{"formula": "cobalt(IV) oxide (CoO2)", "sg": "Pbcn", "xc": "r2SCAN", "net spin moment [Bohr magnetons per atom]": 0.33}
{"formula": "Be2PoTe", "sg": "P3m1", "xc": "r²SCAN+rVV10", "net spin moment [Bohr magnetons per atom]": 0.00}
{"formula": "Ru2GeTe", "sg": "Pmc21", "xc": "r²SCAN+rVV10", "net spin moment [Bohr magnetons per atom]": 0.01}
{"formula": "KHf2Zr4As3Te6", "sg": "Amm2", "xc": "r2SCAN", "net spin moment [Bohr magnetons per atom]": 0.00}
{"formula": "LaRh3SiB", "sg": "P-6m2", "xc": "LDA", "net spin moment [Bohr magnetons per atom]": 0.00}
{"formula": "magnesium zinc oxide (MgZn3O4)", "sg": "Pm-3m", "xc": "r2SCAN", "net spin moment [Bohr magnetons per atom]": 0.00}
{"formula": "indium tantalum molybdenum selenide (In4Ta4MoSe10)", "sg": "R3m", "xc": "rev-vdW-DF2", "net spin moment [Bohr magnetons per atom]": 0.00}
{"formula": "lithium nickel titanium oxide (Li2Ni5TiO8)", "sg": "Immm", "xc": "r2SCAN", "remark": "the magnetic order is undecided", "net spin moment [Bohr magnetons per atom]": 0.12}